DFT results

Si(100)-(2×1), with one OH and one H on each dimer, and every OH on the same side of the row, reaction O-H* + MoCl5 → O-MoCl4* + HCl, 1.18 nm² cell by r2SCAN+rVV10 (remark: not checked against measurements; other bonds change too) -> ΔE$_{r}$ for forming the adsorbed products from the non-interacting reactants -1.07 eV, reaction energy from the separated reactants to the separated products -0.75 eV, E$_{des}$ of the gaseous product 0.33 eV
bare W(110), reaction Hf(NMe2)4 → C8H23HfN4* + H* (by C-H scission; Hf(NMe2)4 = tetrakis(dimethylamido)hafnium) at a full inhibitor layer of diethyl disulfide (bound by Et2S2 → 2 C2H5S*; 2.7 per nm²), 1.48 nm² cell by r2SCAN+rVV10 (remark: not checked against measurements; a product has no bond to the surface, and might desorb; the inhibitors move aside, over an unknown barrier) -> ΔE$_{r}$ for forming the adsorbed products from the non-interacting reactants 0.59 eV
amorphous HfO2 with 6.7 OH per nm², carrying the product of Mo(cht)(CO)3 → Mo(cht)(CO)2* + CO, reaction Mo(cht)(CO)2* + H2 → Mo(cht)(CO)(H2)* + CO (with further changes of bonds), 1.19 nm² cell by HSE06-D3(BJ)//r2SCAN+rVV10 (remark: not checked against measurements; one patch of a glass that a learned potential made; the precursor's own reaction is doubtful; the reference surface relaxed to a lower form; the surface rearranged as it relaxed) -> ΔE$_{r}$ for forming the adsorbed products from the non-interacting reactants 1.28 eV
Ru(0001) with O adatoms occupying 25% of the hcp hollow sites in a (2×2) array, reaction Ru(EtCp)2 → C14H17Ru* + H* (by C-H scission, on the surface's metal atoms; Ru(EtCp)2 = bis(ethylcyclopentadienyl)ruthenium) at a full inhibitor layer of butanethiol (bound by BuSH → C4H9S* + ½ H2; 5.7 per nm²), less one molecule per cell,, 1.76 nm² of surface per supercell by r2SCAN+rVV10 (remark: not checked against measurements; the reference layer relaxed to a lower form) -> ΔE$_{r}$ for forming the adsorbed products from the non-interacting reactants 0.96 eV
uncovered WC(0001) terminated by W, reaction Hf(NMe2)4 → C8H23HfN4* + H* (by C-H scission; Hf(NMe2)4 = tetrakis(dimethylamido)hafnium) at a full inhibitor layer of (dimethylamino)trimethylsilane (bound by SiMe3(NMe2) → SiC4H12N* + CH3*; 1.1 per nm²), 0.88 nm² of surface per supercell by optB88-vdW//r2SCAN+rVV10 (remark: not checked against measurements; other bonds change too) -> ΔE$_{r}$ for forming the adsorbed products from the non-interacting reactants -1.42 eV
OH-terminated amorphous SiO$_{2}$ (4.1 OH nm⁻²), reaction O-H* + Ru(tmm)(CO)3 → O-Ru(CO)3(tmm·H)* (Ru(tmm)(CO)3 = tricarbonyl(trimethylenemethane)ruthenium) at a full inhibitor layer of octylphosphonic acid (bound by OctPO3H2 + OH* → PC8H18O3* + H2O; 4.1 per nm²), less one molecule per cell,, 1.45 nm² of surface per supercell by rev-vdW-DF2//r2SCAN+rVV10 (remark: not checked against measurements; one patch of a glass that a learned potential made; the reference layer relaxed to a lower form; the slab has a lower form) -> ΔE$_{r}$ for forming the adsorbed products from the non-interacting reactants 1.17 eV
CoSi$_{2}$(111) (bare, Si-Co-Si termination), reaction Mo(CO)6 → Mo(CO)5* + CO*, 1.10 nm² of surface per supercell by rev-vdW-DF2//r2SCAN+rVV10 (remark: not checked against measurements; other bonds change too) -> ΔE$_{rxn}$ (separated reactants → adsorbed products, surface annealed) -1.26 eV
clean TiN(100), reaction [C2H5S]* + MoCl5 → Cl* + [C2H5S]MoCl4* at a full inhibitor layer of ethanethiol (bound by EtSH → C2H5S* + ½ H2; 5.0 per nm²), 1.78 nm² of surface per supercell by rev-vdW-DF2//r2SCAN+rVV10 (remark: not checked against measurements; in the adsorbed product the ligand only bridges to the surface; other bonds change too) -> ΔE$_{r}$ for forming the adsorbed products from the non-interacting reactants -1.99 eV
bare Cu(100), reaction [C4H9S]* + HfCl4 → Cl* + [C4H9S]HfCl3 at a full inhibitor layer of butanethiol (bound by BuSH → C4H9S* + ½ H2; 5.9 per nm²), 1.01 nm² cell by rev-vdW-DF2//r2SCAN+rVV10 (remark: not checked against measurements) -> reaction energy from the separated reactants to the separated products 0.67 eV
Cu$_{2}$O(100) with 5.6 bridging OH per 100 Å² (model for the native oxide on copper), reaction butanal → butanal* (bound by its C and its O, with one of the surface's OH pulled off it and onto the C), 1.43 nm² of surface per supercell by optB88-vdW//r2SCAN+rVV10 (remark: not checked against measurements) -> ΔE$_{r}$ for forming the adsorbed products from the non-interacting reactants -0.82 eV
model native oxide of Mo: a-MoO$_{3}$, 4.1 OH nm⁻², reaction Ru(tmm)(CO)3 → Ru(tmm)(CO)2* + CO (Ru(tmm)(CO)3 = tricarbonyl(trimethylenemethane)ruthenium) at a full inhibitor layer of butylphosphonic acid (bound by BuPO3H2 + OH* → PC4H10O3* + H2O; 3.4 per nm²), 1.46 nm² of surface per supercell by HSE06-D3(BJ)//r2SCAN+rVV10 (remark: not checked against measurements; one patch of a glass that a learned potential made) -> ΔE$_{r}$ for forming the adsorbed products from the non-interacting reactants 1.12 eV
2×1 reconstruction of the Si$_{0.5}$Ge$_{0.5}$ (100) surface terminated with one hydrogen per dimerized atom, reaction Si-H* + RuCp2 → Si-Ru(C5H5)* + CpH (with further changes of bonds; RuCp2 = bis(cyclopentadienyl)ruthenium), 1.22 nm² of surface per supercell by HSE06-D3(BJ)//r2SCAN+rVV10 (remark: not checked against measurements; one random arrangement of the alloy; other bonds change too) -> reaction energy from the separated reactants to the separated products 0.31 eV
clean (110) facet of Mo, reaction MoF6 → MoF5* + F* at a full inhibitor layer of acetic acid (bound by AcOH → C2H3O* + O* + ½ H2; 3.9 per nm²), 1.54 nm² of surface per supercell by optB88-vdW//r2SCAN+rVV10 (remark: not checked against measurements; other bonds change too) -> ΔE$_{r}$ for forming the adsorbed products from the non-interacting reactants -1.78 eV
a-Al$_{2}$O$_{3}$/O-Co(C$_{5}$H$_{5}$)* with 7.2 OH nm⁻², formed via O-H* + CoCp2 → O-Co(C$_{5}$H$_{5}$)* + CpH, reaction Co(C5H5)* + H2 → CoH* + CpH, 1.11 nm² of surface per supercell by r2SCAN+rVV10 (remark: not checked against measurements; its electronic state is in doubt; one patch of a glass that a learned potential made; the precursor's own reaction is doubtful; the reference surface isn't in its lowest form; the reference surface relaxed to a lower form; the slab has a lower form; the surface rearranged as it relaxed) -> ΔE$_{r}$ for forming the adsorbed products from the non-interacting reactants 0.48 eV, reaction energy from the separated reactants to the separated products 1.04 eV, E$_{des}$ of the gaseous product 0.56 eV
clean (0001) facet of Co, reaction Mo(cht)(CO)3 → C10H7MoO3* + H* (by C-H scission; Mo(cht)(CO)3 = tricarbonyl(cycloheptatriene)molybdenum), 0.84 nm² of surface per supercell by r2SCAN+rVV10 (remark: not checked against measurements; other bonds change too) -> ΔE$_{r}$ for forming the adsorbed products from the non-interacting reactants -2.38 eV
rutile SnO$_{2}$(110) terminated by 4.7 terminal and 4.7 bridging OH groups per nm², reaction O-[C3H9Si]* + MoO2Cl2 → O-MoO2Cl* + [C3H9Si]Cl at a full inhibitor layer of (dimethylamino)trimethylsilane (bound by SiMe3(NMe2) + H* → SiC3H9* + C2H7N; 2.3 per nm²), 1.29 nm² of surface per supercell by HSE06-D3(BJ)//r2SCAN+rVV10 (remark: not checked against measurements; sensitive to the slab's thickness) -> ΔE$_{r}$ for forming the adsorbed products from the non-interacting reactants -0.66 eV, reaction energy from the separated reactants to the separated products -0.17 eV
bare cubic TaN(100), distorted, reaction Ru(chd)(CO)3 → Ru(chd)(CO)2* + CO* (Ru(chd)(CO)3 = tricarbonyl(1,3-cyclohexadiene)ruthenium), 1.54 nm² cell by r2SCAN+rVV10 (remark: not checked against measurements; a structure isn't fully relaxed; the ideal slab's distortion is peculiar to this cell) -> ΔE$_{rxn}$ (separated reactants → adsorbed products, surface annealed) -2.84 eV